First-principles data

LiRhTiO4 [Imma] was studied in DFT (r2SCAN), where its theoretical density equals 4.98 g/cm³, its ΔE vs. competing phases equals -3 meV per atom and its atomization energy per atom equals 5.56 eV/atom. Experiment gives LiRhTiO4 (spinel, Fd-3m) a density of 4.94 g/cm³ (X-ray). Within DFT (r2SCAN), Rb$_{2}$BiO$_{3}$ [C2] is found to have a theoretical density of 6.26 g/cm³, a ΔE vs. competing phases of 57 meV per atom and an atomization energy per atom of 3.41 eV/atom. Sr$_{2}$FeSb$_{4}$ [C2] was studied in DFT (r2SCAN), where its theoretical density equals 5.58 g/cm³, its ΔE vs. competing phases equals 110 meV per atom, its atomization energy per atom equals 3.22 eV/atom and its DOS(E$_{F}$) equals 0.46 per eV per atom. Within DFT-PBE, BaCr$_{2}$Cl$_{6}$ [Cmcm] is found to have a theoretical density of 3.20 g/cm³, a ΔE vs. competing phases of 88 meV per atom, an atomization energy per atom of 3.57 eV/atom and a DOS(E$_{F}$) of 0.22 per eV per atom. Within r2SCAN+rVV10, BaTiN₂ [P4/nmm] is found to have a theoretical density of 5.61 g/cm³, a ΔE vs. competing phases of -125 meV per atom and an atomization energy per atom of 5.78 eV/atom. Within DFT-PBE, spinel MgSc$_{2}$S$_{4}$ is found to have a theoretical density of 2.63 g/cm³, a ΔE vs. competing phases of -10 meV per atom and an atomization energy per atom of 4.94 eV/atom. CaCu2SiS4 [I-42m] was studied in DFT (r2SCAN), where its theoretical density equals 3.43 g/cm³ and its atomization energy per atom equals 4.30 eV/atom. Rb$_{2}$PtSe$_{2}$ [Cmc2$_{1}$] was studied in r2SCAN+rVV10, where its theoretical density equals 5.86 g/cm³ and its atomization energy per atom equals 3.67 eV/atom. NiPd$_{4}$Cu$_{3}$ [Im$\bar{3}$m] was studied in DFT (r2SCAN), where its theoretical density equals 10.64 g/cm³. Within DFT-PBE, W [Im$\bar{3}$m] is found to have a theoretical density of 18.92 g/cm³, a ΔE vs. competing phases of -1 meV per atom, an atomization energy per atom of 8.40 eV/atom and a DOS(E$_{F}$) of 0.43 per eV per atom. Experiment gives W (Im-3m) a density of 19 g/cm³ (fibre or wire) and a cohesive energy of 8.8 eV per atom (sublimation energy). SrP2 [P21/c] was studied in DFT (r2SCAN), where its theoretical density equals 3.38 g/cm³, its ΔE vs. competing phases equals -1 meV per atom and its atomization energy per atom equals 3.81 eV/atom. Within DFT-PBE, CaIn$_{2}$P$_{2}$ [R$\bar{3}$m] is found to have a theoretical density of 4.35 g/cm³, a ΔE vs. competing phases of -44 meV per atom and an atomization energy per atom of 3.31 eV/atom. Within r2SCAN+U, SrFe$_{2}$F$_{6}$ [C2/c] is found to have a theoretical density of 3.91 g/cm³. Pd$_{8}$Pt [I4/mmm] was studied in DFT-PBE, where its theoretical density equals 12.60 g/cm³, its ΔE vs. competing phases equals 5 meV per atom, its atomization energy per atom equals 3.93 eV/atom and its DOS(E$_{F}$) equals 2.38 per eV per atom. Within r2SCAN+D4, PtCOCl2 [P21/c] is found to have a theoretical density of 4.15 g/cm³ and a ΔE vs. competing phases of 73 meV per atom. Within DFT (r2SCAN), La$_{2}$AgO$_{4}$ [I4/mmm] is found to have a theoretical density of 7.00 g/cm³, a ΔE vs. competing phases of -8 meV per atom, an atomization energy per atom of 5.89 eV/atom and a DOS(E$_{F}$) of 0.08 per eV per atom. Within DFT (r2SCAN), V$_{2}$BS [P6$_{3}$/mmc] is found to have a theoretical density of 5.22 g/cm³, a ΔE vs. competing phases of 284 meV per atom, an atomization energy per atom of 5.46 eV/atom and a DOS(E$_{F}$) of 0.49 per eV per atom. Mg$_{2}$AsN$_{3}$ [Cmc2$_{1}$] was studied in DFT (r2SCAN), where its theoretical density equals 3.83 g/cm³, its ΔE vs. competing phases equals -139 meV per atom and its atomization energy per atom equals 4.10 eV/atom. NaNi3TlS2 [R-3m] was studied in r2SCAN+rVV10, where its theoretical density equals 6.33 g/cm³, its atomization energy per atom equals 3.92 eV/atom and its DOS(E$_{F}$) equals 0.339 per eV per atom. Within r2SCAN+U, CaCrF$_{6}$ [R$\bar{3}$] is found to have a theoretical density of 2.99 g/cm³ and a ΔE vs. competing phases of -31 meV per atom. Y$_{3}$Pt$_{2}$HgIn$_{3}$ [P$\bar{6}$2m] was studied in DFT (r2SCAN), where its theoretical density equals 9.84 g/cm³, its atomization energy per atom equals 4.42 eV/atom and its DOS(E$_{F}$) equals 0.33 per eV per atom. Within DFT-PBE, LiLa$_{2}$FeO$_{6}$ [R$\bar{3}$] is found to have a theoretical density of 6.30 g/cm³, a ΔE vs. competing phases of -64 meV per atom and an atomization energy per atom of 5.89 eV/atom. Within r2SCAN+U, Ni5O8 [R-3m] is found to have a theoretical density of 5.25 g/cm³ and a ΔE vs. competing phases of 60 meV per atom. NaCuZnS$_{2}$ [P3m1] was studied in DFT (r2SCAN), where its theoretical density equals 3.96 g/cm³, its ΔE vs. competing phases equals 25 meV per atom and its atomization energy per atom equals 3.33 eV/atom.